Formula & Method & Remark & RA [fΩ m²] & Average electron reflection coefficient [%] & Landauer conductance per unit area [×10¹⁵ S/m²] \\
\hline
Σ27 (115)[1-10] symmetric tilt grain boundary in bcc Ta & r2SCAN + Landauer transport & this method missed its lab check; may depend on the cell's size & 1.09 & 65.7 & 0.6047 \\